When CaPbTi<sub>2</sub>O<sub>5</sub>S in Amm2, no. 38 is calculated with GGA-PBE, the mean distance from Ca to its 4 nearest neighbours is 2.528 Å.